α-cristobalite SiO2(101) surface with 4.9 single silanol groups per nm², band of the Si-O stretch of OH bonded to Hf and Si (mixed with the motion of the slab's own bonds; one mode per cell) at the reacting site after the step Hf-O-H* + HfCl4 → Hf-O-HfCl3* + HCl (earlier: HfCl4 binds at O-H and loses Cl as HCl, then H2O replaces the grafted group's Cl with OH, releasing HCl (three times)), 1.6 nm² surface cell
functional: PBEsol
remark: not checked against measurements; the product may have lower forms; less sure, as it couples to atoms that were held; rough, from few k-points
infrared intensity (per cell, summed over both in-plane directions): 240 km/mol

otherwise H-covered Si(001)-2×1, band of the Si-Si stretch of SiH3 bonded to Si (one mode per cell) at the reacting site after the step Si2H6(g) → Si2H5* + H* (at the two atoms of one dimer (bare Si and bare Ge)), 2.4 nm² cell
functional: PBEsol
remark: not checked against measurements; the product may have lower forms; rough, from few k-points
infrared intensity (per cell, summed over both in-plane directions): 1.6 km/mol